{"compound": "pyrite-type rhodium diselenide", "method": "DFT (PBE)", "spin moment of rhodium [μB]": 0.00}
{"compound": "tetragonal Heusler Rh2FeSn", "method": "HSE06+D3", "spin moment of rhodium [μB]": 0.43, "spin moment of iron [μB]": 3.59}
{"compound": "CsCl-type YRh", "method": "HSE06+D3", "spin moment of rhodium [μB]": 0.00}
{"compound": "B2 HfRh", "method": "HSEsol", "spin moment of rhodium [μB]": 0.28}
{"compound": "full-Heusler Rh2MnSn", "method": "optB88-vdW", "spin moment of rhodium [μB]": 0.00, "spin moment of manganese [μB]": 3.73}
{"compound": "B2 HoRh", "method": "vdW-DF-cx", "remark": "4f moments left out", "spin moment of rhodium [μB]": 0.00}
{"compound": "Heusler Rh2MnGe", "space_group": "Fm-3m", "method": "revPBE+D3", "spin moment of rhodium [μB]": 0.00, "spin moment of manganese [μB]": 3.49}